| crystal | space group | case | theory | ¹³C hyperfine tensor eigenvalue with the smallest absolute value [MHz] | intermediate-magnitude principal value of the ¹³C hyperfine tensor [MHz] | ¹³C hyperfine tensor eigenvalue with the largest absolute value [MHz] | core-polarization contribution to the ¹³C isotropic hyperfine coupling constant [MHz] |
|---|---|---|---|---|---|---|---|
| diamond (C) | - | In on a lattice site (In_C), charge +1, spin 1, about C3v symmetry, nucleus: C with 4 C at 1.48 to 1.56 Å, 1.48 Å from the atom with the most spin, mean of 3 alike | DFT-HSE06 | -5.50 | -8.64 | -8.93 | -0.08 |
| 3C-SiC | F-43m | P on Si's site next to a vacancy of C, 3C polytype, charge 0, spin 1/2, about Cs symmetry, nucleus: C with 4 Si at 1.88 to 1.91 Å, 4.79 Å from the atom with the most spin, mean of 2 alike | DFT-HSE06 | 34.2 | 34.3 | 44.6 | -2.93 |